DFT results

SiO2(101) (α-cristobalite, 4.9 single silanols/nm²), band of the Si-O stretch of OH bonded to Si (mixed with the motion of the slab's own bonds; the higher in wavenumber of 2 such; one mode per cell) at the reacting site after the step O-H* + MoOCl4 → O-MoOCl3* + HCl, 1.6 nm² cell by r²SCAN+rVV10 (remark: such values missed their lab check in r2SCAN+rVV10; the product may have lower forms) => harmonic vibrational frequency 974 cm^-1
hydroxylated (-111) surface of monoclinic HfO2 with 2.3 terminal OH/nm² and 2.3 bridging OH/nm², band of the antisymmetric Hf-O stretch of O bonded to two Hf (mixed with the antisymmetric Hf-O stretch of O bonded to three Hf; one mode per cell) at the reacting site after the step (O)2HfCl2* + H2O → (O)2HfCl(OH)* + HCl (earlier: HfCl4 binds at O-H and loses Cl as HCl, then the grafted group loses Cl as HCl to another O-H), 1.3 nm² cell by rev-vdW-DF2 (remark: such values missed their lab check in r2SCAN+rVV10; the product may have lower forms) => harmonic vibrational frequency 707 cm^-1
otherwise pristine 2×1-reconstructed silicon (001) surface, band of the antisymmetric Si-H stretch of SiH2 bonded to two Si (one mode per cell) at the reacting site before the step SiH2* → Si* + H2(g) (bridging the two atoms of one dimer (Si and Si)), 2.4 nm² cell by rev-vdW-DF2 => harmonic vibrational frequency 2152 cm^-1
β-Si3N4(0001) with NH2 and NH coverages of 6.0 and 6.0 nm⁻², band of the N-H stretch of hydrogen-bonded NH bonded to two Si (the lower in wavenumber of 2 such; one mode per cell) at the reacting site after the step N-H* + SiMe3Cl → N-SiMe2Cl* + CH4, 1.5 nm² cell by HSE06-D3(BJ) (remark: such values missed their lab check in r2SCAN+rVV10; the product may have lower forms) => harmonic vibrational frequency 3215 cm^-1
Si0.5Ge0.5(001) slab with 2×1 reconstruction and H passivation of the remaining surface sites, band of the antisymmetric deformation of SiH3 bonded to Si (4 modes per cell) at the reacting site after the step Si2H6(g) → SiH3* + SiH3* (at the two atoms of one dimer (bare Si and bare Si)), 2.5 nm² cell by PBEsol (remark: the product may have lower forms) => intensity-weighted centroid of the harmonic frequencies 886 cm^-1
OH-terminated amorphous InGaZnO4 (6.9 OH nm⁻²), band of the O-H stretch of weakly hydrogen-bonded OH bonded to Ga (one mode per cell), 1.2 nm² cell by PBEsol (remark: such values missed their lab check in r2SCAN+rVV10; one small patch, and a learned potential made the glass) => harmonic vibrational frequency 3482 cm^-1
gaseous Ba(OH)⁺, singlet, cation of: hydroxobarium by ωB97X-D3(BJ) => mode 1 harmonic frequency (4 modes sorted low to high) 472 cm^-1, mode 2 harmonic frequency (4 modes sorted low to high) 486 cm^-1, mode 3 harmonic frequency (4 modes sorted low to high) 590 cm^-1, mode 4 harmonic frequency (4 modes sorted low to high) 3924 cm^-1
zircon-type HfSiO4, Al at the Si position, charge -1, D2d symmetry, local vibrational mode: the only one, 2-fold degenerate, in a phonon gap by RPBE at r²SCAN's lattice (remark: its lab check passed, but had no case like this) => harmonic frequency 834 cm^-1
NH2/H-terminated AlN(10-10) (one NH2 on each surface Al, one H on each surface N), band of the scissor of NH2 bonded to Al (4 modes per cell) at the reacting site after the step N-H* + HfCl4 → N-HfCl3* + HCl, 0.9 nm² cell by PBEsol (remark: the product may have lower forms) => intensity-weighted centroid of the harmonic frequencies 1514 cm^-1
hydroxylated α-Al2O3(0001), with 15.3 bridging OH per nm², band of the bend of OH bonded to two Al and Hf (the lower in wavenumber of 2 such; 2 modes per cell) at the reacting site before the step O-HfCl3* + H2O → O-HfCl2(OH)* + HCl (earlier: HfCl4 binds at O-H and loses Cl as HCl), 1.4 nm² cell by PBEsol (remark: such values missed their lab check in r2SCAN+rVV10; less sure, as it couples to atoms that were held) => intensity-weighted centroid of the harmonic frequencies 806 cm^-1
diamond-cubic Ge (Fd-3m), substitutional O dopant, at the measured lattice, charge 0, C2v symmetry, local vibrational mode: the highest of 2, an asymmetric Ge-O-Ge stretch by PBEsol => ω_harm (64-site cell, 1 k-point) 522 cm^-1
diamond(111), with one H on each top C atom, band of the bend of CH bonded to three C (mixed with the motion of the slab's own bonds; 10 modes per cell) at the reacting site before the step C-H* + MoO2Cl2 → C-MoO2Cl* + HCl, 0.9 nm² cell by r²SCAN+rVV10 => intensity-weighted centroid of the harmonic frequencies 1251 cm^-1, harmonic wavenumber after deuteration (H → D) 1038 cm^-1
4H-SiC (P63mc), interstitial N next to interstitial N, 4H polytype, charge 0, C1 symmetry, local vibrational mode: the 3rd highest of 5 found about its light atoms by r2SCAN => harmonic frequency 1084 cm^-1, harmonic wavenumber ν̃ with both of the defect's nitrogen-14 atoms replaced by nitrogen-15 1068 cm^-1, wavenumber ν̃ in the harmonic approximation (C-13 rather than C-12 at a site 1.43 Å away from the defect's N) 1066 cm^-1
gaseous Sn(O)H⁻, singlet, anion of: hydridooxotin by ωB97X-D3(BJ) => mode 1 harmonic frequency (3 modes sorted low to high) 614 cm^-1, mode 2 harmonic frequency (3 modes sorted low to high) 764 cm^-1, mode 3 harmonic frequency (3 modes sorted low to high) 1372 cm^-1
2H-MoS2 (P6_3/mmc), C–H defect pair (C_S–H_i), 2H polytype, at the measured lattice, charge -1, C3v symmetry, local vibrational mode: the 3rd highest of 5 by PBEsol => harmonic frequency 612 cm^-1
β-Ga2O3, Si at the Ga position, charge +1, at a 4-fold site of Ga, Cs symmetry, local vibrational mode: the highest of 4, mainly a stretch of O-Si by RPBE at r²SCAN's lattice (remark: its lab check passed, but had no case like this) => harmonic frequency 883 cm^-1
gaseous SrF2, name: strontium difluoride by ωB97X-D3(BJ) => mode 1 harmonic frequency (3 modes sorted low to high) 82 cm^-1, mode 2 harmonic frequency (3 modes sorted low to high) 467 cm^-1, mode 3 harmonic frequency (3 modes sorted low to high) 474 cm^-1
zinc-blende InP (F-43m), N on P's site, charge 0, Td symmetry, local vibrational mode: the only one, 3-fold degenerate by RPBE at r²SCAN's lattice => ω_harm (64-site cell, 1 k-point) 431 cm^-1
ordered Hf0.5Zr0.5O2 (Pc), Ga–H defect pair (Ga_Hf–H_i), polar orthorhombic phase, Hf and Zr in alternate (001) planes, charge -2, C1 symmetry, local vibrational mode: the 2nd highest of 3 by PBEsol at r²SCAN's lattice (remark: the structure may be metastable in r2SCAN) => harmonic frequency 1324 cm^-1
gaseous RuS2⁺, doublet, rearranged, cation of: ruthenium disulfide by ωB97X-D3(BJ) => mode 1 harmonic frequency (3 modes sorted low to high) 291 cm^-1, mode 2 harmonic frequency (3 modes sorted low to high) 356 cm^-1, mode 3 harmonic frequency (3 modes sorted low to high) 715 cm^-1
pristine Ru(0001) slab, band of the antisymmetric C-H stretch of CH3 bonded to Ru and Si (2 modes per cell) at the reacting site before the step Cl* + SiMe3* → SiMe3Cl (earlier: SiMe3Cl dissociates at its bond to Cl), 1.0 nm² cell by r²SCAN+rVV10 (remark: such values missed their lab check in r2SCAN+rVV10) => intensity-weighted centroid of the harmonic frequencies 3104 cm^-1, Morse-corrected vibrational frequency 2974 cm^-1, harmonic wavenumber after deuteration (H → D) 2300 cm^-1
C-type Sc2O3, H at an interstitial site, charge +1, C1 symmetry, local vibrational mode: the highest of 3, mainly a stretch of O-H by RPBE at r²SCAN's lattice (remark: rough, as the stretch pulls hard on its neighbours) => harmonic frequency 2954 cm^-1
monoclinic ZrO2 (P21/c), Si on Zr's site next to interstitial H, charge -1, C1 symmetry, local vibrational mode: the 6th highest of 6, mainly a stretch of O-Si by r2SCAN (remark: its lab check passed, but had no case like this; may lie within the host's longitudinal optical band) => harmonic frequency 848 cm^-1, ω_harm (defect ²⁸Si → ³⁰Si) 840 cm^-1, ¹⁸O-labelled mode wavenumber in the harmonic approximation (label replacing one ¹⁶O at 1.66 Å from the Si of the defect) 822 cm^-1
wurtzite GaN, Ge–Li defect pair (Ge_Ga–Li_Ga), charge -1, Cs symmetry, local vibrational mode: the 7th highest of 8, in a phonon gap by r2SCAN (remark: its lab check passed, but had no case like this) => harmonic frequency 421 cm^-1, harmonic frequency with ⁶Li replacing ⁷Li at the defect's Li site 431 cm^-1, harmonic frequency ω with nitrogen-15 substituted for one nitrogen-14 atom at a distance of 2.08 Å from the defect's lithium 417 cm^-1